Simulation summary

Calculations on hole transport in monoclinic tin tantalum niobium oxide SnTaNbO6 [Cm] with HSE06 + SOC yield a Seebeck coefficient S at T = 300 K and doping concentration 1e+18 cm⁻³ of 684 μV/K, a Seebeck coefficient S at T = 300 K and doping concentration 1e+19 cm⁻³ of 485 μV/K, a Seebeck coefficient S at T = 300 K and doping concentration 1e+20 cm⁻³ of 289 μV/K and a Seebeck coefficient S at T = 300 K and doping concentration 1e+21 cm⁻³ of 106 μV/K.

With HSE06 + SOC, we obtain for electrons in tetragonal zircon BiVO4 [I41/amd] a Seebeck coefficient S at T = 300 K and doping concentration 1e+18 cm⁻³ of -668 μV/K, a Seebeck coefficient S at T = 300 K and doping concentration 1e+19 cm⁻³ of -470 μV/K, a Seebeck coefficient S at T = 300 K and doping concentration 1e+20 cm⁻³ of -275 μV/K and a Seebeck coefficient S at T = 300 K and doping concentration 1e+21 cm⁻³ of -100 μV/K.